Simulation summary

Crystal  Symmetry  Case  Method  Remark  Surface energy γ [J m⁻²]
NaCuTe  P63/mmc  (11-24) surface  r2SCAN meta-GGA  -  0.40
In2V2O7  Fd-3m  (211) surface  r2SCAN meta-GGA  perhaps lowered by a distortion  0.83